Formula; Space group; Theory; Result
Br6 Na2 Te1; R-3, No. 148; r²SCAN+rVV10; "rms displacement along one axis at 298 K (Na) 0.199 Å; rms displacement along one axis at 298 K (Te) 0.141 Å; rms displacement along one axis at 298 K (Br) 0.172 Å"
O1 Ti3; P312, No. 149; r2SCAN; "rms displacement along one axis at 298 K (Ti) 0.064 Å; rms displacement along one axis at 298 K (O) 0.067 Å"
Ag1 In1 Mg2 S4; I-42m, No. 121; r2SCAN; "rms displacement along one axis at 298 K (Ag) 0.165 Å; rms displacement along one axis at 298 K (Mg) 0.119 Å; rms displacement along one axis at 298 K (In) 0.112 Å; rms displacement along one axis at 298 K (S) 0.114 Å"
MnGe2Se4; R-3m; r²SCAN+rVV10; "rms displacement along one axis at 298 K (Mn) 0.097 Å; rms displacement along one axis at 298 K (Ge) 0.115 Å; rms displacement along one axis at 298 K (Se) 0.105 Å"
Ag1 Cu1 Hg1 Sn1 Te4; I-4, No. 82; r²SCAN+rVV10; "rms displacement along one axis at 298 K (Ag) 0.177 Å; rms displacement along one axis at 298 K (Cu) 0.151 Å; rms displacement along one axis at 298 K (Hg) 0.173 Å; rms displacement along one axis at 298 K (Sn) 0.121 Å; rms displacement along one axis at 298 K (Te) 0.131 Å"
YNi4Si; Cmmm; r2SCAN; "rms displacement along one axis at 298 K (Y) 0.076 Å; rms displacement along one axis at 298 K (Ni) 0.073 Å; rms displacement along one axis at 298 K (Si) 0.070 Å"
O4 Rb3 Ta1; Pnma, No. 62; r2SCAN; "rms displacement along one axis at 298 K (Rb) 0.152 Å; rms displacement along one axis at 298 K (Ta) 0.115 Å; rms displacement along one axis at 298 K (O) 0.169 Å"
double perovskite Ca2NiWO6; -; r²SCAN+U; "rms displacement along one axis at 298 K (Ca) 0.083 Å; rms displacement along one axis at 298 K (Ni) 0.065 Å; rms displacement along one axis at 298 K (W) 0.056 Å; rms displacement along one axis at 298 K (O) 0.080 Å"
Co1 Ga5 Lu1; P4/mmm, No. 123; r2SCAN; "rms displacement along one axis at 298 K (Lu) 0.066 Å; rms displacement along one axis at 298 K (Co) 0.071 Å; rms displacement along one axis at 298 K (Ga) 0.088 Å"
Cu1 Si1 Ti1; Pnma, No. 62; r2SCAN; "rms displacement along one axis at 298 K (Ti) 0.067 Å; rms displacement along one axis at 298 K (Cu) 0.075 Å; rms displacement along one axis at 298 K (Si) 0.069 Å"
Ge1 O6 Se2; Pa-3, No. 205; r2SCAN; "rms displacement along one axis at 298 K (Ge) 0.071 Å; rms displacement along one axis at 298 K (Se) 0.079 Å; rms displacement along one axis at 298 K (O) 0.102 Å"
CaIr2Ge2; I4/mmm; r2SCAN; "rms displacement along one axis at 298 K (Ca) 0.090 Å; rms displacement along one axis at 298 K (Ir) 0.066 Å; rms displacement along one axis at 298 K (Ge) 0.069 Å"